When MoFeRh<sub>14</sub> (space group No. 123) is calculated with PBEsol+DMFT, the largest local d moment surviving at long times in the paramagnet is 2.497 μB and the largest instantaneous d-shell moment m<sub>inst</sub> is 2.787 μB.
We ran PBEsol+DMFT on MgNi<sub>5</sub>AsP (space group No. 15) and found that its largest local d moment surviving at long times in the paramagnet is 0.096 μB, its largest instantaneous d-shell moment m<sub>inst</sub> is 0.991 μB and its mass enhancement m*/m is 1.354.
When ScMnRuSi<sub>2</sub> (space group No. 119) is calculated with PBEsol+DMFT, the largest local d moment surviving at long times in the paramagnet is 2.604 μB and the largest instantaneous d-shell moment m<sub>inst</sub> is 2.973 μB.
We ran PBEsol+DMFT on RhAsSe (space group P213) and found that its largest local d moment surviving at long times in the paramagnet is 0.000 μB and its largest instantaneous d-shell moment m<sub>inst</sub> is 1.176 μB.
When the Ti<sub>5</sub>CrN<sub>6</sub>(010) surface (space group No. 12) (13.3 Å thick film) is calculated with PBEsol+DMFT (remark: not the ground state), the largest local d moment surviving at long times in the paramagnet is 1.611 μB and the largest instantaneous d-shell moment m<sub>inst</sub> is 2.244 μB.
We ran PBEsol+DMFT on nickel(II) perrhenate (NiRe<sub>2</sub>O<sub>8</sub>) (space group No. 164) and found that its largest local d moment surviving at long times in the paramagnet is 1.811 μB and its largest instantaneous d-shell moment m<sub>inst</sub> is 1.876 μB.
When VTe2 (space group P-6m2) is calculated with PBEsol+DMFT, the largest local d moment surviving at long times in the paramagnet is 0.889 μB and the largest instantaneous d-shell moment m<sub>inst</sub> is 2.069 μB.
When a magnesium dopant on a lithium site in LiBa<sub>2</sub>RuO<sub>6</sub> (space group No. 166) (substitution level 1/4) is calculated with PBEsol+DMFT, the largest local d moment surviving at long times in the paramagnet is 1.329 μB and the largest instantaneous d-shell moment m<sub>inst</sub> is 2.021 μB.
When the KFeMo<sub>2</sub>O<sub>8</sub>(10-10) surface (space group No. 164) (14.8 Å thick film) is calculated with PBEsol+DMFT, the largest local d moment surviving at long times in the paramagnet is 4.664 μB and the largest instantaneous d-shell moment m<sub>inst</sub> is 4.699 μB.
When Mo<sub>2</sub>CrRuN<sub>4</sub> (space group No. 164) is calculated with PBEsol+DMFT, the largest local d moment surviving at long times in the paramagnet is 0.988 μB and the largest instantaneous d-shell moment m<sub>inst</sub> is 2.128 μB.
We ran PBEsol+DMFT on Ca<sub>4</sub>Al<sub>5</sub>NiO<sub>13</sub> (space group No. 112) (middle impurity pair) and found that its largest local d moment surviving at long times in the paramagnet is 2.682 μB and its largest instantaneous d-shell moment m<sub>inst</sub> is 2.730 μB.
We ran PBEsol+DMFT on FeCo9 (space group P-6m2) and found that its largest local d moment surviving at long times in the paramagnet is 1.241 μB and its largest instantaneous d-shell moment m<sub>inst</sub> is 2.166 μB.
We ran PBEsol+DMFT on the thortveitite-type dicobalt diphosphate(110) surface (5.0 Å thick film) and found that its largest local d moment surviving at long times in the paramagnet is 2.924 μB and its largest instantaneous d-shell moment m<sub>inst</sub> is 2.938 μB.
We ran PBEsol+DMFT on a chlorine dopant on an oxygen site in BaTaRhO<sub>6</sub> (space group No. 149) (doped with 5.56% chlorine) and found that its largest local d moment surviving at long times in the paramagnet is 1.456 μB and its largest instantaneous d-shell moment m<sub>inst</sub> is 1.927 μB.
When a niobium dopant on a titanium site in TiTaSn<sub>4</sub> (space group No. 140) (substitution level 1/4) is calculated with PBEsol+DMFT, the largest local d moment surviving at long times in the paramagnet is 0.370 μB and the largest instantaneous d-shell moment m<sub>inst</sub> is 1.778 μB.
When the Ni<sub>2</sub>Cu(001) surface (space group No. 15) (4.0 Å thick film) is calculated with PBEsol+DMFT, the largest local d moment surviving at long times in the paramagnet is 0.476 μB, the largest instantaneous d-shell moment m<sub>inst</sub> is 1.022 μB and the mass enhancement m*/m is 3.269.
We ran PBEsol+DMFT on FeCo<sub>3</sub>Ni<sub>8</sub> (space group No. 162) and found that its largest local d moment surviving at long times in the paramagnet is 2.520 μB and its largest instantaneous d-shell moment m<sub>inst</sub> is 2.753 μB.
We ran PBEsol+DMFT on the CrFe<sub>3</sub>Ir<sub>4</sub>(100) surface (space group No. 139) (5.6 Å thick film) and found that its largest local d moment surviving at long times in the paramagnet is 2.488 μB and its largest instantaneous d-shell moment m<sub>inst</sub> is 3.100 μB.
When a scandium dopant on a titanium site in titanium disulphide (TiS<sub>2</sub>) (space group No. 141) (substitution level 1/8) is calculated with PBEsol+DMFT, the largest local d moment surviving at long times in the paramagnet is 0.000 μB and the largest instantaneous d-shell moment m<sub>inst</sub> is 1.446 μB.
When a (010) surface slab of CdNiF<sub>4</sub> (~10 Å thick ({110} of the parent tetragonal lattice), outermost F replaced by Cl) is calculated with PBEsol+DMFT, the largest local d moment surviving at long times in the paramagnet is 1.936 μB and the largest instantaneous d-shell moment m<sub>inst</sub> is 1.953 μB.
We ran PBEsol+DMFT on Ti<sub>2</sub>CF<sub>2</sub> MXene and found that its largest local d moment surviving at long times in the paramagnet is 0.120 μB, its largest instantaneous d-shell moment m<sub>inst</sub> is 1.474 μB and its mass enhancement m*/m is 1.206.
We ran PBEsol+DMFT on Fe<sub>5</sub>CoPdPt<sub>3</sub> (space group No. 25) and found that its largest local d moment surviving at long times in the paramagnet is 2.735 μB and its largest instantaneous d-shell moment m<sub>inst</sub> is 2.903 μB.
When ZrTiAu<sub>2</sub>In<sub>4</sub> (space group No. 65) is calculated with PBEsol+DMFT, the largest local d moment surviving at long times in the paramagnet is 0.287 μB, the largest instantaneous d-shell moment m<sub>inst</sub> is 1.717 μB and the mass enhancement m*/m is 1.149.
We ran PBEsol+DMFT on Ni<sub>5</sub>Cu<sub>2</sub>Ga (space group No. 139) and found that its largest local d moment surviving at long times in the paramagnet is 0.188 μB and its largest instantaneous d-shell moment m<sub>inst</sub> is 1.014 μB.
We ran PBEsol+DMFT on the Sc<sub>3</sub>RhIn<sub>3</sub>Sn<sub>2</sub>(10-10) surface (space group No. 189) (6.3 Å thick film) and found that its largest local d moment surviving at long times in the paramagnet is 0.041 μB, its largest instantaneous d-shell moment m<sub>inst</sub> is 1.179 μB and its mass enhancement m*/m is 1.010.
When ordered Hf<sub>0.5</sub>Ti<sub>1.5</sub>Mn (space group No. 123) is calculated with PBEsol+DMFT, the largest local d moment surviving at long times in the paramagnet is 0.320 μB, the largest instantaneous d-shell moment m<sub>inst</sub> is 1.880 μB and the mass enhancement m*/m is 1.238.
We ran PBEsol+DMFT on NiAgCu<sub>2</sub> (space group No. 166) and found that its largest local d moment surviving at long times in the paramagnet is 0.241 μB, its largest instantaneous d-shell moment m<sub>inst</sub> is 1.012 μB and its mass enhancement m*/m is 1.774.
When LaNiO3 (space group R-3c) is calculated with PBEsol+DMFT, the largest local d moment surviving at long times in the paramagnet is 0.539 μB and the largest instantaneous d-shell moment m<sub>inst</sub> is 1.341 μB.
When cobalt on a lattice site in bcc elemental chromium (doped with 3.12% cobalt) is calculated with PBEsol+DMFT, the largest local d moment surviving at long times in the paramagnet is 0.642 μB and the largest instantaneous d-shell moment m<sub>inst</sub> is 1.948 μB.
When Al substituting for B in MnB2TiO6 (space group R-3) (7.14% Al) is calculated with PBEsol+DMFT, the largest local d moment surviving at long times in the paramagnet is 4.856 μB and the largest instantaneous d-shell moment m<sub>inst</sub> is 4.870 μB.
When a tin dopant on a bismuth site in BiCrS<sub>3</sub> (space group No. 2) (substitution level 1/6) is calculated with PBEsol+DMFT, the largest local d moment surviving at long times in the paramagnet is 3.184 μB and the largest instantaneous d-shell moment m<sub>inst</sub> is 3.388 μB.
When BaSrCuO<sub>3</sub> (space group No. 15) is calculated with PBEsol+DMFT, the largest local d moment surviving at long times in the paramagnet is 0.112 μB, the largest instantaneous d-shell moment m<sub>inst</sub> is 0.718 μB and the mass enhancement m*/m is 1.364.